Simulation summary

Calculations on tetragonal Y2ScInN4 [P4/mmm, no. 123] ((001)-plane biaxial strain: -0.5%) with r2SCAN meta-GGA (remark: without LO-TO splitting) yield a highest optical phonon frequency at Γ of 499 cm⁻¹.